DFT results

When CsRbF2 in P4/mmm is calculated with r2SCAN, the electron effective mass is 0.54 m₀.
When Sr6ZrO8 in Fm-3m is calculated with r2SCAN, the electron effective mass is 0.53 m₀.
When ScBiAs2Se4Te2 in Cm is calculated with rVV10, the electron effective mass is 0.24 m₀.
We ran r2SCAN on Mg4STeSe2 in Amm2 and found that its electron effective mass is 0.24 m₀.
When Sr2CdO3 in Immm is calculated with PBEsol, the electron effective mass is 0.31 m₀.
We ran r2SCAN on MgZn2In2O6 in R3m and found that its electron effective mass is 0.25 m₀.
When ScInAl2N4 in P-4m2 is calculated with vdW-DF-cx, the electron effective mass is 0.27 m₀.
We ran PBEsol on ZrPbO4 in I4_1/a and found that its electron effective mass is 0.36 m₀.
When MgSeO4 in I-4 is calculated with HSE06, the electron effective mass is 0.62 m₀.
We ran PBEsol on Sr4Zn3HgAs4 in P1 (remark: doubtful: the gap is so narrow that the bands may be inverted) and found that its electron effective mass is 0.39 m₀.
We ran r2SCAN-L on SnSi3O8 in P-4 and found that its electron effective mass is 0.79 m₀.
When Al8PAs6Sb in R3m is calculated with LDA, the electron effective mass is 0.37 m₀.
We ran r2SCAN on BaSrBiF in P4/nmm (remark: doubtful) and found that its electron effective mass is 1.05 m₀.
We ran PBEsol on CaMg2Sb2 in P-3m1 and found that its electron effective mass is 0.29 m₀.
We ran LDA on Li2MgPbSe4 in I-4 (remark: doubtful) and found that its electron effective mass is 0.24 m₀.
When NaCaP in F-43m is calculated with mBEEF, the electron effective mass is 0.72 m₀.